First-principles data

intermetallic Mg2Rh (#139), cell and coordinates from the r²SCAN meta-GGA
functional: PBEsol + Boltzmann transport with a constant relaxation time
remark: the same calculation in r2SCAN missed its lab check on Hall coefficients for a constant mean free path
ordinary weak-field Hall coefficient at 295 K (negative if electron-like) (field along a): -0.008 ×10⁻¹⁰ m³/C
ordinary weak-field Hall coefficient at 295 K (negative if electron-like) (field along c): 2.01 ×10⁻¹⁰ m³/C
ordinary weak-field Hall coefficient at 295 K (negative if electron-like) (averaged over directions): 0.666 ×10⁻¹⁰ m³/C

CaBe2Ge2-type Ir2LaSi2, cell and coordinates from the r²SCAN meta-GGA
functional: HSE06 + Boltzmann transport with a constant mean free path
remark: the same calculation in r2SCAN missed its lab check; so anisotropic that a polycrystal's value can lie far from the mean
ordinary weak-field Hall coefficient at 295 K (negative if electron-like) (field along a): 3.56 ×10⁻¹⁰ m³/C
ordinary weak-field Hall coefficient at 295 K (negative if electron-like) (field along c): 0.648 ×10⁻¹⁰ m³/C
ordinary weak-field Hall coefficient at 295 K (negative if electron-like) (averaged over directions): 2.59 ×10⁻¹⁰ m³/C

CsCl-type GaRh, cell and coordinates from the r²SCAN meta-GGA
functional: r2SCAN + spin-orbit coupling + Boltzmann transport with a constant mean free path
remark: the same calculation in r2SCAN missed its lab check; the mean Hall coefficient's sign depends on the scattering that is assumed
ordinary weak-field Hall coefficient at 295 K (negative if electron-like): -2.21 ×10⁻¹⁰ m³/C

palladium thallium selenide (Pd5TlSe) (#123), cell and coordinates from the r²SCAN meta-GGA
functional: HSE06 + Boltzmann transport with a constant mean free path
remark: the same calculation in r2SCAN missed its lab check
ordinary weak-field Hall coefficient at 295 K (negative if electron-like) (field along a): -7.14 ×10⁻¹⁰ m³/C
ordinary weak-field Hall coefficient at 295 K (negative if electron-like) (field along c): -0.637 ×10⁻¹⁰ m³/C
ordinary weak-field Hall coefficient at 295 K (negative if electron-like) (averaged over directions): -4.97 ×10⁻¹⁰ m³/C

palladium telluride (Pd3Te2) (#63), r²SCAN geometry, a < c < b setting
functional: r2SCAN + spin-orbit coupling + Boltzmann transport with a constant relaxation time
remark: the same calculation in r2SCAN missed its lab check on Hall coefficients for a constant mean free path; a component's sign depends on the scattering that is assumed; so anisotropic that a polycrystal's value can lie far from the mean
ordinary weak-field Hall coefficient at 295 K (negative if electron-like) (field along a): 1.11 ×10⁻¹⁰ m³/C
ordinary weak-field Hall coefficient at 295 K (negative if electron-like) (field along b): -0.640 ×10⁻¹⁰ m³/C
ordinary weak-field Hall coefficient at 295 K (negative if electron-like) (field along c): 1.69 ×10⁻¹⁰ m³/C
ordinary weak-field Hall coefficient at 295 K (negative if electron-like) (averaged over directions): 0.721 ×10⁻¹⁰ m³/C

ThSi2-type Si2Y, cell and coordinates from the r²SCAN meta-GGA
functional: r2SCAN + spin-orbit coupling + Boltzmann transport with a constant relaxation time
remark: the same calculation in r2SCAN missed its lab check on Hall coefficients for a constant mean free path
ordinary weak-field Hall coefficient at 295 K (negative if electron-like) (field along a): -0.245 ×10⁻¹⁰ m³/C
ordinary weak-field Hall coefficient at 295 K (negative if electron-like) (field along c): -3.56 ×10⁻¹⁰ m³/C
ordinary weak-field Hall coefficient at 295 K (negative if electron-like) (averaged over directions): -1.35 ×10⁻¹⁰ m³/C

intermetallic Zr3Au2Al (#227), cell and coordinates from the r²SCAN meta-GGA
functional: HSE06 + Boltzmann transport with a constant mean free path
remark: the same calculation in r2SCAN missed its lab check
ordinary weak-field Hall coefficient at 295 K (negative if electron-like): 8.58 ×10⁻¹⁰ m³/C

intermetallic YPdSn (#62), r2SCAN-optimized geometry with lattice parameters b < a < c
functional: HSE06 + Boltzmann transport with a constant mean free path
remark: the same calculation in r2SCAN missed its lab check; a component's sign depends on the scattering that is assumed
ordinary weak-field Hall coefficient at 295 K (negative if electron-like) (field along a): 6.16 ×10⁻¹⁰ m³/C
ordinary weak-field Hall coefficient at 295 K (negative if electron-like) (field along b): -0.529 ×10⁻¹⁰ m³/C
ordinary weak-field Hall coefficient at 295 K (negative if electron-like) (field along c): 3.17 ×10⁻¹⁰ m³/C
ordinary weak-field Hall coefficient at 295 K (negative if electron-like) (averaged over directions): 2.93 ×10⁻¹⁰ m³/C

Ca5Pb3 (P63/mcm), r2SCAN structure
functional: LAK + Boltzmann transport with a constant mean free path
remark: the same calculation in r2SCAN missed its lab check; so anisotropic that a polycrystal's value can lie far from the mean
ordinary weak-field Hall coefficient at 295 K (negative if electron-like) (field along a): -0.634 ×10⁻¹⁰ m³/C
ordinary weak-field Hall coefficient at 295 K (negative if electron-like) (field along c): -32.4 ×10⁻¹⁰ m³/C
ordinary weak-field Hall coefficient at 295 K (negative if electron-like) (averaged over directions): -11.2 ×10⁻¹⁰ m³/C

hafnium rhodium germanide (HfRhGe) (#189), cell and coordinates from the r²SCAN meta-GGA
functional: HSE06 + Boltzmann transport with a constant relaxation time
remark: the same calculation in r2SCAN missed its lab check on Hall coefficients for a constant mean free path
ordinary weak-field Hall coefficient at 295 K (negative if electron-like) (field along a): 0.688 ×10⁻¹⁰ m³/C
ordinary weak-field Hall coefficient at 295 K (negative if electron-like) (field along c): 5.44 ×10⁻¹⁰ m³/C
ordinary weak-field Hall coefficient at 295 K (negative if electron-like) (averaged over directions): 2.27 ×10⁻¹⁰ m³/C

yttrium iridium silicide (YIrSi) (#62), r2SCAN-optimized geometry with lattice parameters b < a < c
functional: HSE06 + Boltzmann transport with a constant mean free path
remark: the same calculation in r2SCAN missed its lab check; the mean Hall coefficient's sign depends on the scattering that is assumed
ordinary weak-field Hall coefficient at 295 K (negative if electron-like) (field along a): 2.71 ×10⁻¹⁰ m³/C
ordinary weak-field Hall coefficient at 295 K (negative if electron-like) (field along b): -0.316 ×10⁻¹⁰ m³/C
ordinary weak-field Hall coefficient at 295 K (negative if electron-like) (field along c): -13.3 ×10⁻¹⁰ m³/C
ordinary weak-field Hall coefficient at 295 K (negative if electron-like) (averaged over directions): -3.63 ×10⁻¹⁰ m³/C

AuCu3-type LaTl3
functional: RPBE + Boltzmann transport with electron-phonon scattering
remark: the same calculation in r2SCAN missed its lab check on Hall coefficients for a constant mean free path
ordinary weak-field Hall coefficient at 295 K (negative if electron-like): -3.37 ×10⁻¹⁰ m³/C
phonon-limited Hall mobility at 295 K: 13 cm²/(V s)

HfB12 (Fm-3m), r2SCAN structure
functional: PBEsol + Boltzmann transport with a constant relaxation time
remark: the same calculation in r2SCAN missed its lab check on Hall coefficients for a constant mean free path
ordinary weak-field Hall coefficient at 295 K (negative if electron-like): -2.43 ×10⁻¹⁰ m³/C

intermetallic BaAg2 (#191), cell and coordinates from the r²SCAN meta-GGA
functional: LAK + Boltzmann transport with a constant relaxation time
remark: the same calculation in r2SCAN missed its lab check on Hall coefficients for a constant mean free path
ordinary weak-field Hall coefficient at 295 K (negative if electron-like) (field along a): -4.59 ×10⁻¹⁰ m³/C
ordinary weak-field Hall coefficient at 295 K (negative if electron-like) (field along c): -5.61 ×10⁻¹⁰ m³/C
ordinary weak-field Hall coefficient at 295 K (negative if electron-like) (averaged over directions): -4.93 ×10⁻¹⁰ m³/C

intermetallic LuNiAl4 (#63), r²SCAN geometry, a < c < b setting
functional: PBEsol + Boltzmann transport with a constant relaxation time
remark: the same calculation in r2SCAN missed its lab check on Hall coefficients for a constant mean free path; so anisotropic that a polycrystal's value can lie far from the mean
ordinary weak-field Hall coefficient at 295 K (negative if electron-like) (field along a): 2.36 ×10⁻¹⁰ m³/C
ordinary weak-field Hall coefficient at 295 K (negative if electron-like) (field along b): 1.07 ×10⁻¹⁰ m³/C
ordinary weak-field Hall coefficient at 295 K (negative if electron-like) (field along c): 0.451 ×10⁻¹⁰ m³/C
ordinary weak-field Hall coefficient at 295 K (negative if electron-like) (averaged over directions): 1.29 ×10⁻¹⁰ m³/C

intermetallic Y5Ni2Bi (#140), cell and coordinates from the r²SCAN meta-GGA
functional: HSE06 + Boltzmann transport with a constant relaxation time
remark: the same calculation in r2SCAN missed its lab check on Hall coefficients for a constant mean free path
ordinary weak-field Hall coefficient at 295 K (negative if electron-like) (field along a): 9.45 ×10⁻¹⁰ m³/C
ordinary weak-field Hall coefficient at 295 K (negative if electron-like) (field along c): -8.49 ×10⁻¹⁰ m³/C
ordinary weak-field Hall coefficient at 295 K (negative if electron-like) (averaged over directions): 3.47 ×10⁻¹⁰ m³/C

K (Cmcm), axes a < b < c
functional: PBEsol + Boltzmann transport with electron-phonon scattering
remark: the same calculation in r2SCAN missed its lab check on Hall coefficients for a constant mean free path; in the main functional it relaxed into a higher symmetry
ordinary weak-field Hall coefficient at 295 K (negative if electron-like) (field along a): -4.45 ×10⁻¹⁰ m³/C
ordinary weak-field Hall coefficient at 295 K (negative if electron-like) (field along b): -4.45 ×10⁻¹⁰ m³/C
ordinary weak-field Hall coefficient at 295 K (negative if electron-like) (field along c): -4.44 ×10⁻¹⁰ m³/C
ordinary weak-field Hall coefficient at 295 K (negative if electron-like) (averaged over directions): -4.45 ×10⁻¹⁰ m³/C
phonon-limited Hall mobility at 295 K (from the means over directions): 84 cm²/(V s)

BaIn (Cmcm), r2SCAN structure, axes c < a < b
functional: r2SCAN + Boltzmann transport with a constant mean free path
remark: this method missed its lab check; the mean Hall coefficient's sign depends on the scattering that is assumed; the bands' parts of the mean Hall coefficient nearly cancel, so unequal scattering could change even its sign
ordinary weak-field Hall coefficient at 295 K (negative if electron-like) (field along a): 7.62 ×10⁻¹⁰ m³/C
ordinary weak-field Hall coefficient at 295 K (negative if electron-like) (field along b): 4.63 ×10⁻¹⁰ m³/C
ordinary weak-field Hall coefficient at 295 K (negative if electron-like) (field along c): -6.03 ×10⁻¹⁰ m³/C
ordinary weak-field Hall coefficient at 295 K (negative if electron-like) (averaged over directions): 2.08 ×10⁻¹⁰ m³/C

Ni2VGa (Fm-3m), r2SCAN structure
functional: PBEsol + Boltzmann transport with a constant mean free path
remark: the same calculation in r2SCAN missed its lab check; the lattice has imaginary phonons at 295 K in one or more functionals
ordinary weak-field Hall coefficient at 295 K (negative if electron-like): 1.80 ×10⁻¹⁰ m³/C

pyrite-type O2Os, cell and coordinates from the r²SCAN meta-GGA
functional: r2SCAN + spin-orbit coupling + Boltzmann transport with a constant mean free path
remark: the same calculation in r2SCAN missed its lab check
ordinary weak-field Hall coefficient at 295 K (negative if electron-like): 8.69 ×10⁻¹⁰ m³/C

tantalum aluminum carbide (Ta3AlC2) (#194), cell and coordinates from the r²SCAN meta-GGA
functional: r2SCAN + Boltzmann transport with a constant mean free path
remark: this method missed its lab check; the bands' parts of the mean Hall coefficient nearly cancel, so unequal scattering could change even its sign
ordinary weak-field Hall coefficient at 295 K (negative if electron-like) (field along a): 6.99 ×10⁻¹⁰ m³/C
ordinary weak-field Hall coefficient at 295 K (negative if electron-like) (field along c): -59.2 ×10⁻¹⁰ m³/C
ordinary weak-field Hall coefficient at 295 K (negative if electron-like) (averaged over directions): -15.1 ×10⁻¹⁰ m³/C

lanthanum palladium germanide (La3Pd4Ge4) (#71), crystal structure from r²SCAN, cell edges a, b, c in order of increasing length
functional: PBEsol + Boltzmann transport with a constant relaxation time
remark: the same calculation in r2SCAN missed its lab check on Hall coefficients for a constant mean free path; so anisotropic that a polycrystal's value can lie far from the mean
ordinary weak-field Hall coefficient at 295 K (negative if electron-like) (field along a): 3.55 ×10⁻¹⁰ m³/C
ordinary weak-field Hall coefficient at 295 K (negative if electron-like) (field along b): 2.44 ×10⁻¹⁰ m³/C
ordinary weak-field Hall coefficient at 295 K (negative if electron-like) (field along c): -1.88 ×10⁻¹⁰ m³/C
ordinary weak-field Hall coefficient at 295 K (negative if electron-like) (averaged over directions): 1.37 ×10⁻¹⁰ m³/C

fluorite-type CoSi2 (#225), cell and coordinates from the r²SCAN meta-GGA
functional: r2SCAN + Boltzmann transport with a constant relaxation time
remark: this method missed its lab check on Hall coefficients for a constant mean free path
ordinary weak-field Hall coefficient at 295 K (negative if electron-like): 2.33 ×10⁻¹⁰ m³/C

Hf2Cd (I4/mmm), r2SCAN structure
functional: HSE06 + Boltzmann transport with a constant relaxation time
remark: the same calculation in r2SCAN missed its lab check on Hall coefficients for a constant mean free path; a component's sign depends on the scattering that is assumed
ordinary weak-field Hall coefficient at 295 K (negative if electron-like) (field along a): 20.9 ×10⁻¹⁰ m³/C
ordinary weak-field Hall coefficient at 295 K (negative if electron-like) (field along c): 2.96 ×10⁻¹⁰ m³/C
ordinary weak-field Hall coefficient at 295 K (negative if electron-like) (averaged over directions): 14.9 ×10⁻¹⁰ m³/C

tetragonal C2Y, cell and coordinates from the r²SCAN meta-GGA
functional: PBEsol + Boltzmann transport with a constant mean free path
remark: the same calculation in r2SCAN missed its lab check
ordinary weak-field Hall coefficient at 295 K (negative if electron-like) (field along a): -3.60 ×10⁻¹⁰ m³/C
ordinary weak-field Hall coefficient at 295 K (negative if electron-like) (field along c): -2.29 ×10⁻¹⁰ m³/C
ordinary weak-field Hall coefficient at 295 K (negative if electron-like) (averaged over directions): -3.16 ×10⁻¹⁰ m³/C

tetragonal NbRu, cell and coordinates from the r²SCAN meta-GGA
functional: r2SCAN + Boltzmann transport with a constant mean free path
remark: this method missed its lab check; the lattice has imaginary phonons at 295 K in one or more functionals; the mean Hall coefficient's sign depends on the scattering that is assumed
ordinary weak-field Hall coefficient at 295 K (negative if electron-like) (field along a): -0.423 ×10⁻¹⁰ m³/C
ordinary weak-field Hall coefficient at 295 K (negative if electron-like) (field along c): -0.551 ×10⁻¹⁰ m³/C
ordinary weak-field Hall coefficient at 295 K (negative if electron-like) (averaged over directions): -0.465 ×10⁻¹⁰ m³/C

NaTl-type GaLi, cell and coordinates from the r²SCAN meta-GGA
functional: r2SCAN + spin-orbit coupling + Boltzmann transport with a constant mean free path
remark: the same calculation in r2SCAN missed its lab check; may not be converged
ordinary weak-field Hall coefficient at 295 K (negative if electron-like): 6.53 ×10⁻¹⁰ m³/C

intermetallic Mg3Co2Ga7 (#15), r²SCAN geometry, a < c < b setting
functional: HSE06 + Boltzmann transport with a constant relaxation time
remark: the same calculation in r2SCAN missed its lab check on Hall coefficients for a constant mean free path; so anisotropic that a polycrystal's value can lie far from the mean
ordinary weak-field Hall coefficient at 295 K (negative if electron-like) (averaged over directions): 3.81 ×10⁻¹⁰ m³/C

Ba (Im-3m), r2SCAN structure
functional: r2SCAN + Boltzmann transport with a constant mean free path
remark: this method missed its lab check; the structure isn't fully relaxed
ordinary weak-field Hall coefficient at 295 K (negative if electron-like): 6.37 ×10⁻¹⁰ m³/C

intermetallic Y2Pt (#62), r2SCAN-optimized geometry with lattice parameters b < a < c
functional: PBEsol + Boltzmann transport with a constant relaxation time
remark: the same calculation in r2SCAN missed its lab check on Hall coefficients for a constant mean free path; so anisotropic that a polycrystal's value can lie far from the mean
ordinary weak-field Hall coefficient at 295 K (negative if electron-like) (field along a): -0.885 ×10⁻¹⁰ m³/C
ordinary weak-field Hall coefficient at 295 K (negative if electron-like) (field along b): -9.44 ×10⁻¹⁰ m³/C
ordinary weak-field Hall coefficient at 295 K (negative if electron-like) (field along c): 0.590 ×10⁻¹⁰ m³/C
ordinary weak-field Hall coefficient at 295 K (negative if electron-like) (averaged over directions): -3.25 ×10⁻¹⁰ m³/C

intermetallic Mg2Pb (#62), r2SCAN-optimized geometry with lattice parameters b < a < c
functional: r2SCAN + Boltzmann transport with a constant mean free path
remark: this method missed its lab check; a component's sign depends on the scattering that is assumed; the bands' parts of the mean Hall coefficient nearly cancel, so unequal scattering could change even its sign
ordinary weak-field Hall coefficient at 295 K (negative if electron-like) (field along a): 1.24 ×10⁻¹⁰ m³/C
ordinary weak-field Hall coefficient at 295 K (negative if electron-like) (field along b): -12.7 ×10⁻¹⁰ m³/C
ordinary weak-field Hall coefficient at 295 K (negative if electron-like) (field along c): -0.649 ×10⁻¹⁰ m³/C
ordinary weak-field Hall coefficient at 295 K (negative if electron-like) (averaged over directions): -4.05 ×10⁻¹⁰ m³/C

intermetallic Pt5Ga3 (#65), geometry optimized at the r²SCAN level, axis convention c < a < b
functional: r2SCAN + spin-orbit coupling + Boltzmann transport with a constant relaxation time
remark: the same calculation in r2SCAN missed its lab check on Hall coefficients for a constant mean free path; the lattice has imaginary phonons at 295 K in one or more functionals; so anisotropic that a polycrystal's value can lie far from the mean
ordinary weak-field Hall coefficient at 295 K (negative if electron-like) (field along a): -1.13 ×10⁻¹⁰ m³/C
ordinary weak-field Hall coefficient at 295 K (negative if electron-like) (field along b): -1.96 ×10⁻¹⁰ m³/C
ordinary weak-field Hall coefficient at 295 K (negative if electron-like) (field along c): -0.223 ×10⁻¹⁰ m³/C
ordinary weak-field Hall coefficient at 295 K (negative if electron-like) (averaged over directions): -1.10 ×10⁻¹⁰ m³/C